ωB97M-V//ωB97X-D3(BJ) predicts that gaseous SbCl(OtBu) (name: (tert-butoxo)chloroantimony) (remark: not checked against measurements) has an adiabatic ionization energy of 7.39 eV.

ωB97M-V//ωB97X-D3(BJ) gives gaseous Hf(NiPr2)(OMe)2 (name: (diisopropylamido)dimethoxohafnium) (remark: not checked against measurements) an adiabatic ionisation energy to the rearranged cation of 5.26 eV.

B2GP-PLYP-D3(BJ)//ωB97X-D3(BJ) gives gaseous TiCl3(NMe2) (name: trichloro(dimethylamido)titanium) (remark: not checked against measurements; the ion is at best metastable) an adiabatic ionization energy of 8.77 eV.

B2GP-PLYP-D3(BJ)//ωB97X-D3(BJ) gives gaseous WCl5(NiPr2) (name: pentachloro(diisopropylamido)tungsten) (remark: not checked against measurements; the ion is at best metastable) an adiabatic ionization energy of 8.63 eV.

PBE0-D3(BJ)//ωB97X-D3(BJ) predicts that gaseous SbH2(NHtBu) (name: (tert-butylamido)dihydridoantimony) (remark: not checked against measurements; the ion is at best metastable) has an adiabatic ionization energy of 7.61 eV, an EA_adiab of -0.22 eV and a vertical electron detachment energy of the anion of 0.95 eV.

ωB97M-V//ωB97X-D3(BJ) predicts that gaseous WCl5(OtBu) (name: (tert-butoxo)pentachlorotungsten) (remark: not checked against measurements; the ion is at best metastable) has an adiabatic ionization energy of 9.45 eV.

r2SCAN-D4//ωB97X-D3(BJ) gives gaseous Cr(CO)4(SMe2) (name: tetracarbonyl(dimethyl sulfide)chromium) (remark: not checked against measurements; the double hybrid and the other functionals disagree; a ground state's spin is unsure) an adiabatic ionization energy of 7.30 eV.

PBE0-D3(BJ)//ωB97X-D3(BJ) predicts that gaseous TeCl(NHtBu) (name: (tert-butylamido)chlorotellurium) (remark: not checked against measurements; the ion is at best metastable) has an adiabatic ionization energy of 7.69 eV.